Simulation summary

[r²SCAN] LaPr7Nb8O32 in C2, No. 5: V/N = 13.7 Å³ per atom